Crystal	Symmetry	Theory	ρ_calc [g/cm3]	Crystal binding energy relative to isolated atoms [eV/atom]	Fermi-level density of states [per eV per atom]
orthorhombic SnBa3S	Cmcm, no. 63	DFT-r2SCAN	4.53	3.79	0.186